Simulation summary

[r²SCAN] TiSi4C5 [R3m, no. 160]: lattice constant a = 3.116 Å, lattice constant c = 38.76 Å
[PBEsol] InGaNAs [P3m1, no. 156]: lattice constant a = 3.746 Å, lattice constant c = 6.188 Å, density = 6.037 g/cm³, mean distance to the nearest neighbour = 2.131 Å, shortest distance between two atoms = 1.948 Å
[PBE] HfPtSi [F-43m]: lattice constant a = 6.096 Å
[LDA] Zr2GeSiO8 [I-4, no. 82], vanadium-on-Zr substitution (site 2 of 2), 1 of 4 replaced: lattice constant a = 4.723 Å, lattice constant c = 10.27 Å, mean distance from the doped site to its 8 nearest neighbours = 2.089 Å, change in volume per atom = -3.216 %
[r²SCAN] Cd6SSe5 [R3, no. 146], Ag-on-Cd substitution (site 2 of 4), Ag doping level: 16.7%: lattice constant a = 7.417 Å, lattice constant c = 21.01 Å, mean distance from the doped site to its 4 nearest neighbours = 2.601 Å, change in volume per atom = -1.563 %
[rVV10] WMoS2Te2 [P-6m2, no. 187]: lattice constant a = 3.386 Å, lattice constant c = 13.43 Å
[PBEsol] YScAl2N4 [R-3m], O substituting for N (next to 3 Al and 3 Y), 1 in 16: lattice constant a = 3.095 Å, lattice constant c = 30.21 Å, mean distance from the doped site to its 6 nearest neighbours = 2.263 Å, change in volume per atom = -0.591 %
[PBEsol] CdTe [P3m1, no. 156]: lattice constant a = 4.586 Å, lattice constant c = 7.519 Å
[PBEsol] CoNiGe2Si2 [R-3m, no. 166]: lattice constant a = 3.862 Å, lattice constant c = 19.09 Å, density = 6.447 g/cm³, mean distance to the nearest neighbour = 2.339 Å, shortest distance between two atoms = 2.321 Å
[LDA] Zn4S3Se [P3m1, no. 156], P-on-S substitution (site 1 of 3), 1 of 12 replaced: lattice constant a = 3.780 Å, lattice constant c = 12.55 Å, mean distance from the doped site to its 4 nearest neighbours = 2.275 Å, change in volume per atom = -0.046 %
[PBE] quartz (SiO2) [P3121, no. 152]: lattice constant a = 5.029 Å, lattice constant c = 5.518 Å; vs experiment: a = 4.91, c = 5.371 Å (α-quartz, natural mineral, XRD Rietveld)
[r²SCAN] TaNbN [P31m], Cl substituting for N (site 2 of 2), 1 in 9: lattice constant a = 5.369 Å, lattice constant c = 5.002 Å, mean distance from the doped site to its 6 nearest neighbours = 2.342 Å, change in volume per atom = 3.584 %
[PBE] Hf2ZrTiO8 [Pmm2]: lattice constant a = 3.971 Å, lattice constant b = 6.368 Å, lattice constant c = 9.519 Å, density = 4.306 g/cm³, mean distance to the nearest neighbour = 1.942 Å, mean distance from Hf to its 5 nearest neighbours = 2.030 Å
[r2SCAN+D3(BJ)] ZrSnSe4 [P-3m1, no. 164], Ga-on-Sn substitution, 1 of 4 replaced: lattice constant a = 3.777 Å, lattice constant c = 12.27 Å, mean distance from the doped site to its 6 nearest neighbours = 2.625 Å, change in volume per atom = -2.495 %
[PBE] Co [Fm-3m, no. 225]: lattice constant a = 3.516 Å, density = 9.004 g/cm³, mean distance to the nearest neighbour = 2.486 Å, mean distance from Co to its 12 nearest neighbours = 2.486 Å; vs experiment: a = 3.545 Å (α (fcc), above 422 °C), density = 8.7 g/cm³ (β, 293 K)
[PBEsol] MnCo4Ni3 [P-4m2, no. 115], Fe-on-Co substitution (site 3 of 3), Fe doping level: 12.5%: lattice constant a = 3.507 Å, lattice constant c = 6.916 Å, mean distance from the doped site to its 12 nearest neighbours = 2.453 Å, change in volume per atom = 0.239 %
[PBEsol] Mg3ZnO4 [Pm-3m, no. 221]: lattice constant a = 4.231 Å
[PBE] NbS2, 2D sheet: lattice constant a = 3.374 Å, height between the outermost atoms = 3.080 Å
[PBE] Hf3TiCN3 [Cm]: lattice constant a = 5.547 Å, lattice constant b = 3.199 Å, lattice constant c = 10.51 Å, density = 11.54 g/cm³, mean distance to the nearest neighbour = 2.239 Å, mean distance from Ti to its 6 nearest neighbours = 2.202 Å
[PBE] HfTi3N4 [R-3m, no. 166], Sn-on-Ti substitution (site 2 of 2), 1 of 12 replaced: lattice constant a = 3.100 Å, lattice constant c = 29.96 Å, mean distance from the doped site to its 6 nearest neighbours = 2.190 Å, change in volume per atom = 2.331 %
[PBEsol] Ti3Hf2C2N3 [Cm], Si substituting for C (next to 3 Hf and 3 Ti), 25% Si: lattice constant a = 10.38 Å, lattice constant b = 3.147 Å, lattice constant c = 7.767 Å, mean distance from the doped site to its 6 nearest neighbours = 2.401 Å, change in volume per atom = 5.766 %
[PBEsol] WC [Immm, no. 71], Ge-on-C substitution, biaxial ε_∥ = -1.5% on (110), doping level 1/16: lattice constant a = 3.026 Å, lattice constant b = 3.224 Å, lattice constant c = 4.280 Å, mean distance from the doped site to its 6 nearest neighbours = 2.436 Å, change in volume per atom = 3.517 %
[PBEsol] LuNi2B2C [I4/mmm, no. 139], N-on-B substitution, N doping level: 10%: lattice constant a = 3.430 Å, lattice constant c = 10.44 Å, mean distance from the doped site to its nearest neighbour = 1.333 Å, change in volume per atom = -0.298 %
[PBE+D3(BJ)] InGaS2 [P63mc, no. 186], +1.5% biaxial strain in the (0001) plane: lattice constant a = 3.777 Å, lattice constant c = 15.73 Å